Relaxed structures from a DFT study of interstitial H near the interface of SiO2 on Si(001) (model 2)

They can include metastable forms and reference structures, such as a clean host or a free molecule. Learned potentials proposed many of the starting structures, and made any amorphous part.

A periodic cell (H7O84Si167, charge -1), relaxed in HSE06:
258
Lattice="12.1738 0 0 0 12.1738 0 0.0833 -0.0539 29.9199" pbc="T T T"
H 12.102 8.159 0.068
Si 9.053 6.935 0.224
Si 7.033 10.74 0.553
Si 4.113 5.251 0.684
O 7.842 7.917 0.688
Si 0.939 0.401 0.838
O 8.607 5.561 0.946
Si 10.059 3.003 1.111
O 3.901 6.8 1.085
Si 11.15 7.743 1.11
H 3.533 1.224 1.17
Si 4.921 1.752 1.249
Si 0.018 4.093 1.24
O 2.052 11.424 1.167
Si 10.918 11.633 1.284
O 2.998 9.1 1.9
Si 7.32 8.838 1.96
Si 6.162 0.045 2.23
Si 1.138 2.333 2.308
Si 8.743 4.586 2.256
Si 4.75 3.757 2.382
Si 3.554 7.654 2.432
Si 9.933 1.144 2.5
Si 12.055 6.065 2.482
Si 11 9.644 2.485
Si 2.523 10.56 2.472
Si 5.598 8.005 3.526
Si 6.748 4.268 3.551
Si 9.038 9.185 3.636
Si 4.365 11.493 3.627
Si 7.943 0.654 3.652
Si 2.967 3.003 3.686
Si 1.804 6.677 3.711
Si 10.28 5.455 3.84
Si 0.646 10.216 3.842
Si 11.658 1.811 3.888
Si 6.143 6.126 4.906
Si 3.691 1.163 4.982
Si 7.32 2.472 5.001
Si 4.952 9.717 5.032
Si 8.506 10.989 5.035
Si 2.404 4.839 5.053
Si 9.647 7.348 5.058
Si 0.061 12.103 5.139
Si 10.983 3.652 5.171
Si 1.234 8.426 5.181
Si 4.304 5.477 6.311
Si 1.909 0.562 6.424
Si 5.5 1.825 6.358
Si 9.122 3.028 6.435
Si 7.866 6.7 6.415
Si 11.513 7.883 6.441
Si 3.118 9.092 6.412
Si 6.716 10.359 6.418
Si 10.352 11.533 6.417
Si 0.633 4.274 6.489
Si 6.106 0.009 7.75
Si 4.902 3.659 7.716
Si 3.698 7.268 7.748
Si 9.749 1.188 7.768
Si 1.271 2.405 7.768
Si 8.512 4.869 7.771
Si 12.157 6.088 7.824
Si 7.289 8.529 7.774
Si 10.958 9.721 7.794
Si 2.502 10.92 7.78
Si 7.93 0.581 9.119
Si 11.602 1.786 9.104
Si 3.092 3.036 9.112
Si 6.701 4.249 9.133
Si 1.854 6.71 9.12
Si 5.479 7.911 9.14
Si 9.118 9.119 9.125
Si 0.65 10.321 9.122
Si 4.307 11.564 9.135
Si 10.33 5.461 9.155
Si 2.476 4.872 10.449
Si 3.688 1.205 10.495
Si 7.298 2.388 10.472
Si 10.953 3.597 10.458
Si 6.117 6.098 10.486
Si 9.731 7.318 10.485
Si 1.269 8.524 10.518
Si 4.887 9.745 10.504
Si 8.53 10.939 10.493
Si 0.043 12.143 10.483
Si 9.123 2.974 11.815
Si 0.629 4.243 11.754
Si 4.295 5.481 11.829
Si 11.559 7.947 11.821
Si 10.383 11.534 11.829
Si 1.874 0.555 11.859
Si 5.497 1.791 11.88
Si 7.924 6.738 11.863
Si 3.093 9.141 11.908
Si 6.711 10.342 11.859
Si 1.255 2.432 13.111
Si 8.497 4.83 13.1
Si 12.156 6.071 13.069
Si 9.714 1.141 13.196
Si 4.929 3.664 13.185
Si 3.778 7.305 13.22
Si 7.359 8.586 13.259
Si 11.025 9.769 13.253
Si 2.459 10.936 13.332
Si 6.043 12.112 13.259
Si 1.807 6.735 14.342
Si 11.599 1.81 14.428
Si 10.322 5.431 14.399
Si 3.077 3.028 14.466
Si 7.875 0.514 14.59
Si 6.739 4.298 14.557
Si 9.207 9.226 14.621
Si 5.629 7.833 14.66
Si 0.619 10.36 14.728
Si 4.285 11.464 14.746
Si 2.419 4.935 15.645
Si 9.572 7.201 15.739
Si 7.364 2.434 15.83
Si 10.914 3.597 15.753
Si 3.652 1.261 15.918
Si 1.197 8.369 15.926
Si 12.156 0.153 15.978
Si 6.528 6.085 16.093
Si 4.875 9.525 16.118
Si 8.507 10.977 16.127
O 8.072 6.847 16.286
Si 0.535 4.467 16.919
Si 4.08 5.98 16.89
Si 11.553 7.323 17.069
Si 10.107 0.278 17.201
Si 5.519 1.986 17.168
Si 9.309 2.588 17.154
Si 1.784 0.931 17.309
Si 3.196 8.175 17.253
H 6.734 5.411 17.414
Si 6.759 9.965 17.523
O 12.119 5.869 17.561
O 5.196 3.308 18.041
O 5.994 0.855 18.229
H 2.139 11.984 18.215
Si 1.419 3.016 18.48
O 11.352 8.104 18.477
O 9.136 3.332 18.636
Si 4.181 4.434 18.62
O 2.977 8.492 18.864
O 2.821 3.632 19.046
Si 6.015 11.616 18.991
O 9.928 10.171 19.149
Si 7.307 8.425 19.339
O 8.852 7.857 19.4
Si 10.496 11.667 19.361
O 6.26 7.184 19.518
Si 10.262 8.645 19.506
O 4.53 11.373 19.613
O 0.423 2.9 19.759
O 12.058 11.703 19.846
O 4.851 4.978 19.997
Si 8.895 3.204 20.23
O 7.048 11.714 20.243
O 7.88 1.988 20.52
Si 2.929 8.314 20.466
O 9.64 0.086 20.605
Si 5.366 6.372 20.608
H 7.129 9.252 20.554
O 2.323 0.029 20.8
O 1.442 7.889 20.94
O 10.985 8.651 20.943
Si 3.644 11.262 20.949
Si 8.117 0.468 21.002
O 10.295 2.899 20.975
O 8.235 4.498 20.957
O 4.064 7.271 20.987
Si 11.882 2.753 21.182
O 3.217 9.732 21.171
Si 0.745 12.116 21.161
Si 12.195 7.905 21.704
O 0.165 1.319 21.77
O 11.703 6.374 21.815
O 6.277 5.965 21.901
O 4.532 11.688 22.225
O 0.132 3.856 22.27
Si 7.323 4.781 22.276
O 0.63 10.992 22.291
H 7.957 0.318 22.451
O 6.582 3.407 22.741
Si 11.997 5.277 22.942
O 0.107 8.635 23.16
Si 12.216 10.206 23.548
O 8.229 5.215 23.56
O 4.971 1.553 23.731
O 1.126 5.772 23.737
Si 4.597 -0.01 23.755
O 10.707 10.74 23.805
O 10.795 5.274 24.006
Si 6.099 2.636 24.077
O 3.154 11.911 24.438
Si 9.398 4.789 24.601
O 5.715 11.382 24.607
O 7.31 1.863 24.842
O 9.521 3.179 24.75
O 8.204 10.617 24.791
O 0.969 10.487 24.855
O 3.214 5.231 25.037
O 5.595 6.344 24.966
O 6.313 8.868 24.969
Si 9.719 11.092 25.032
O 5.447 3.733 25.056
O 9.638 0.534 25.225
Si 1.629 5.402 25.206
Si 8.813 1.913 25.449
Si 6.718 10.381 25.352
Si 4.726 5.088 25.496
Si 2.378 10.976 25.49
O 0.964 3.978 25.642
Si 6.028 7.591 25.894
O 3.296 9.709 25.899
O 9.17 5.473 26.058
O 1.252 6.62 26.209
O 10.306 10.194 26.239
O 2.9 2.445 26.567
O 7.35 7.237 26.75
Si 1.373 2.91 26.794
O 0.441 1.563 26.857
O 4.83 7.897 26.931
O 2.126 11.756 26.879
O 8.761 2.206 27.035
O 6.649 10.543 26.981
O 4.729 5.134 27.112
H 3.616 2.63 27.18
Si 8.26 6.016 27.28
Si 3.716 8.993 27.294
O 12.008 8.507 27.511
Si 1.076 7.43 27.599
Si 11.12 9.879 27.585
Si 0.896 0.228 27.69
O 7.295 4.798 27.761
O 2.412 8.293 27.936
O 12.001 11.208 27.872
O 5.421 2.901 28.099
O 1.165 3.694 28.174
Si 5.763 4.491 28.155
O 5.485 0.279 28.294
O 4.416 10.036 28.329
Si 5.826 10.856 28.369
O 9.291 0.154 28.531
O 9.129 6.574 28.534
Si 8.869 1.715 28.553
O 0.909 6.279 28.742
O 10 9.79 28.774
Si 5.851 1.659 29.062
O 1.277 0.724 29.185
O 7.444 1.801 29.303
Si 1.305 4.795 29.323
O 9.855 2.652 29.422
O 5.478 5.115 29.606
Si 9.397 11.091 29.609
O 2.867 4.747 29.796

A periodic cell (H7O84Si167, net moment 1 μB), relaxed in HSE06:
258
Lattice="12.1738 0 0 0 12.1738 0 0.0833 -0.0539 29.9199" pbc="T T T"
H 12.102 8.157 0.073
Si 9.049 6.938 0.231
Si 7.027 10.74 0.553
Si 4.109 5.252 0.689
O 7.838 7.919 0.695
Si 0.935 0.399 0.835
O 8.601 5.565 0.955
Si 10.055 3.003 1.115
O 3.897 6.801 1.092
Si 11.146 7.743 1.113
H 3.528 1.225 1.176
Si 4.915 1.752 1.249
Si 0.013 4.094 1.241
O 2.048 11.425 1.172
Si 10.914 11.633 1.284
O 2.992 9.099 1.909
Si 7.313 8.841 1.962
Si 6.156 0.045 2.229
Si 1.133 2.332 2.306
Si 8.737 4.585 2.259
Si 4.744 3.756 2.385
Si 3.548 7.653 2.437
Si 9.928 1.142 2.501
Si 12.048 6.064 2.485
Si 10.995 9.645 2.486
Si 2.518 10.561 2.475
Si 5.593 8.008 3.529
Si 7.936 0.656 3.649
Si 6.741 4.269 3.553
Si 9.032 9.187 3.636
Si 4.36 11.495 3.628
Si 2.96 3.002 3.686
Si 1.796 6.676 3.713
Si 10.273 5.455 3.842
Si 0.639 10.216 3.843
Si 11.654 1.81 3.887
Si 6.136 6.128 4.907
Si 3.683 1.164 4.982
Si 7.315 2.473 5
Si 4.945 9.719 5.033
Si 8.496 10.993 5.031
Si 2.397 4.838 5.053
Si 9.639 7.35 5.056
Si 0.054 12.103 5.138
Si 10.977 3.651 5.17
Si 1.226 8.425 5.18
Si 4.297 5.479 6.309
Si 1.901 0.562 6.422
Si 5.495 1.826 6.354
Si 9.116 3.028 6.434
Si 7.86 6.704 6.415
Si 11.502 7.886 6.439
Si 3.109 9.093 6.408
Si 6.711 10.363 6.418
Si 10.341 11.538 6.411
Si 0.624 4.273 6.487
Si 6.103 0.015 7.749
Si 4.896 3.659 7.71
Si 3.689 7.271 7.745
Si 9.743 1.189 7.769
Si 1.258 2.403 7.767
Si 8.508 4.871 7.767
Si 12.147 6.089 7.818
Si 7.283 8.533 7.774
Si 10.941 9.726 7.784
Si 2.492 10.918 7.775
Si 7.927 0.583 9.124
Si 11.59 1.791 9.112
Si 3.085 3.034 9.099
Si 6.697 4.247 9.125
Si 1.84 6.716 9.113
Si 5.471 7.915 9.134
Si 9.11 9.125 9.127
Si 0.627 10.334 9.106
Si 4.301 11.563 9.124
Si 10.324 5.463 9.154
Si 2.466 4.872 10.43
Si 3.675 1.202 10.478
Si 7.3 2.394 10.473
Si 10.944 3.606 10.467
Si 6.111 6.097 10.471
Si 9.728 7.32 10.483
Si 1.233 8.538 10.495
Si 4.883 9.751 10.498
Si 8.528 10.943 10.503
Si 0.034 12.145 10.486
Si 9.116 2.986 11.834
Si 0.631 4.247 11.75
Si 4.286 5.477 11.801
Si 7.918 6.73 11.849
Si 11.545 7.953 11.831
Si 10.379 11.54 11.845
Si 1.866 0.567 11.854
Si 5.491 1.774 11.853
Si 3.049 9.18 11.859
Si 6.706 10.345 11.867
Si 1.246 2.438 13.112
Si 4.907 3.639 13.143
Si 8.483 4.849 13.122
Si 12.15 6.071 13.068
Si 3.708 7.33 13.126
Si 9.719 1.154 13.211
Si 7.364 8.567 13.248
Si 11.006 9.764 13.277
Si 2.449 10.953 13.326
Si 6.04 12.118 13.264
Si 1.804 6.749 14.341
Si 10.325 5.414 14.417
Si 11.602 1.826 14.45
Si 3.083 3.014 14.457
Si 6.705 4.251 14.531
Si 5.522 7.918 14.534
Si 7.879 0.517 14.59
Si 9.175 9.225 14.664
Si 0.617 10.381 14.736
Si 4.277 11.484 14.749
Si 2.416 4.924 15.616
Si 9.924 7.28 15.713
Si 7.373 2.426 15.85
Si 10.938 3.612 15.799
Si 3.653 1.273 15.938
Si 6.015 6.06 15.876
Si 1.323 8.429 15.926
Si 12.155 0.166 15.999
Si 4.918 9.561 16.12
Si 8.506 10.998 16.153
H 8.061 6.413 16.808
Si 0.578 4.476 16.958
Si 3.968 5.973 16.996
O 7.127 6.365 17.064
Si 11.772 7.384 17.104
Si 10.111 0.285 17.23
Si 5.53 1.985 17.185
Si 9.317 2.6 17.182
Si 1.788 0.925 17.331
Si 3.27 8.248 17.286
Si 6.783 9.974 17.544
O 0.081 5.91 17.611
O 5.264 3.349 18.025
H 2.155 11.971 18.221
O 5.958 0.859 18.264
Si 1.45 3.001 18.516
O 11.432 8.179 18.464
O 9.115 3.357 18.647
Si 4.226 4.401 18.683
O 3.007 8.509 18.89
Si 6.003 11.613 19.017
O 2.876 3.582 19.073
O 9.903 10.153 19.159
O 8.894 7.798 19.279
Si 7.356 8.404 19.329
Si 10.48 11.646 19.386
Si 10.277 8.626 19.477
O 6.25 7.242 19.612
O 4.52 11.337 19.62
O 0.45 2.925 19.786
O 12.045 11.679 19.849
O 4.894 4.981 20.029
Si 8.89 3.209 20.248
O 7.033 11.716 20.264
O 7.882 1.983 20.516
Si 2.924 8.31 20.498
H 7.315 9.264 20.531
O 9.626 0.067 20.625
Si 5.371 6.384 20.669
O 2.313 0.003 20.791
O 1.421 7.899 20.922
O 10.951 8.594 20.932
Si 8.107 0.467 21.023
O 10.302 2.888 20.958
O 8.232 4.496 20.984
O 4.03 7.237 21.016
Si 3.639 11.25 20.967
Si 11.884 2.745 21.199
O 3.226 9.717 21.212
Si 0.737 12.092 21.166
Si 12.179 7.881 21.703
O 0.16 1.301 21.76
O 11.72 6.342 21.81
O 6.277 5.962 21.952
O 4.529 11.707 22.225
O 0.12 3.83 22.304
Si 7.326 4.772 22.312
O 0.621 10.969 22.29
H 7.945 0.332 22.471
O 6.585 3.395 22.758
Si 12.001 5.263 22.962
O 0.084 8.618 23.152
O 8.235 5.209 23.587
Si 12.207 10.188 23.554
O 1.135 5.763 23.742
Si 4.592 -0.01 23.766
O 4.967 1.552 23.752
O 10.703 10.731 23.809
O 10.798 5.28 24.02
Si 6.101 2.628 24.1
O 3.144 11.898 24.433
Si 9.408 4.782 24.624
O 5.709 11.372 24.606
O 9.53 3.171 24.754
O 8.2 10.621 24.791
O 7.316 1.854 24.854
O 0.969 10.46 24.852
O 3.218 5.221 25.042
O 5.595 6.342 24.973
O 6.317 8.863 24.973
Si 9.716 11.085 25.039
O 5.456 3.731 25.074
O 9.645 0.528 25.232
Si 1.635 5.397 25.215
Si 6.716 10.377 25.356
Si 8.821 1.906 25.459
Si 4.728 5.087 25.508
Si 2.373 10.962 25.491
O 0.963 3.976 25.649
Si 6.032 7.587 25.901
O 3.298 9.701 25.902
O 9.182 5.46 26.081
O 1.258 6.619 26.211
O 10.3 10.182 26.243
O 2.897 2.433 26.573
Si 1.371 2.904 26.799
O 7.357 7.231 26.751
O 0.436 1.559 26.858
O 4.836 7.896 26.94
O 2.115 11.746 26.875
O 8.77 2.207 27.042
O 6.646 10.543 26.983
O 4.728 5.138 27.123
H 3.614 2.628 27.181
Si 8.262 6.013 27.292
Si 3.717 8.988 27.3
O 12.008 8.503 27.516
Si 1.077 7.428 27.602
Si 11.116 9.873 27.589
Si 0.889 0.223 27.688
O 7.295 4.796 27.774
O 2.412 8.288 27.942
O 11.991 11.206 27.873
O 5.416 2.902 28.104
O 1.166 3.686 28.18
Si 5.761 4.492 28.164
O 5.481 0.279 28.297
O 4.412 10.035 28.334
Si 5.82 10.857 28.369
O 9.285 0.151 28.535
O 9.129 6.576 28.544
Si 8.867 1.712 28.559
O 0.904 6.275 28.744
O 9.997 9.785 28.78
Si 5.848 1.659 29.062
O 1.274 0.717 29.184
O 7.441 1.8 29.306
Si 1.302 4.793 29.324
O 9.852 2.648 29.43
O 5.476 5.114 29.617
Si 9.392 11.087 29.61
O 2.862 4.748 29.804
